At the HSE06 on r²SCAN geometries level, an O atom (neighbours Ga at 1.83 Å (which has 4 O), Ga at 1.88 Å (4 O), Zn at 1.97 Å (4 O); 2.42 Å from the defect) at interstitial H (charge 0; as H on metal; nearest metals Zn at 1.7 Å, Zn at 2.7 Å, Zn at 2.8 Å, Ga at 2.9 Å and Zn at 3.0 Å) in amorphous InGaZnO₄ (remark: a learned potential made the glass; this form is never the stable one in HSE06) shows a Fermi contact coupling A_iso of ¹⁷O of -67.0 MHz, a principal value of A(¹⁷O) with the smallest magnitude of -52.0 MHz, a ¹⁷O hyperfine principal value (intermediate in magnitude) of -53.0 MHz and a principal ¹⁷O HFCC (largest in magnitude) of -96.0 MHz.